crystal & case & functional & remark & IR intensity per cell with the field normal to the surface [km/mol] \\
\hline
α-cristobalite SiO2(101) with 4.9 single silanols per nm² & band of the bend of CH bonded to two C and Hf (the 6th highest in wavenumber of 6 such; 6 modes per cell) at the reacting site after the step O-H* + HfCp2Me2 → O-Hf(C5H5)2Me* + CH4, 1.6 nm² cell & rev-vdW-DF2 & not checked against measurements; the product may have lower forms & 52 \\